| crystal | theory | result |
|---|---|---|
| Σ5(310) grain boundary in Co with B in hole 1 and H in hole 2 and H in hole 3 and Si for its tight atom | r2SCAN | segregation energy per defect -0.634 eV; boundary energy -0.719 J/m²; excess volume 0.807 Å; specific resistance 1.015 fΩ m² |
| oxidative addition of the H$_3$Si–SiH$_3$ bond to Si(OH)(SiH$_3$) | ωB97M-V (Psi4, def2-TZVPD) | insertion barrier 18.54 kJ/mol; reaction energy -168.79 kJ/mol; singlet-triplet gap of the attacker 129.77 kJ/mol |
| (10$\bar{1}$3) grain boundary in Ru with interstitial C at site 1 | LDA (SIESTA, unrelaxed, minimal basis) | specific resistance 0.2764 fΩ m² |
| B hop at Si(001)/SiO$_2$ (interface model B, ε = -1.2%, path Ge→O→C, Ge in place of Si²⁺, C in place of Si³⁺, across site 19, θ(Si-O-Si) = 148°) | PET-MAD (a learned potential) | formation energy relative to the atom in crystalline Si 1.70 eV; energy change in the hop -0.923 eV |